With PBEsol ΔSCF on r2SCAN+rVV10 geometries, we obtain for a surface Ga atom (bonded to 4 O, and to N of the adsorbate; 2.3 Å below the adsorbate-free surface's top heavy atom) beside intact adsorbed NH3 on OH-terminated amorphous InGaZnO$_4$ (6.9 OH nm⁻²) (adsorbed at a surface density of 0.86 × 10¹⁴ per cm²) (remark: its lab check passed, but had no case like this; one small patch, and a learned potential made the glass; the surface is metastable, as it has a lower form; its calibration, in a metal, may not carry over) a Ga 2p3/2 core-electron binding energy (CEBE) from the adsorbate-free substrate's vacuum level on a scale anchored to one measured line of 1122.01 eV.